First-principles data

crystal; symmetry; theory; remark; top zone-centre optical mode [cm^-1]
BaAs2P; C2/m; r²SCAN+rVV10; without LO-TO splitting; 427
eta-Ti₄Cu₂O; -; r2SCAN meta-GGA; without LO-TO splitting; 460